First-principles data

ordered Hf₀.₅Zr₀.₅O₂ in Pc, No. 7, W–Y complex (W_Hf–Y_Hf), polar orthorhombic phase, Hf and Zr in alternate (001) planes, charge -1, spin 1, about C1 symmetry, nucleus: W with 7 O at 2.03 to 2.29 Å, part of the defect and with the most spin; PBEsol on HSE06 geometries (remark: transition-metal guests' couplings missed their lab check; the orbital term is left out, and may be large; the isotropic part lacks core polarization); axial ¹⁸³W hyperfine coupling b (A∥ = a + 2b) 8.89 MHz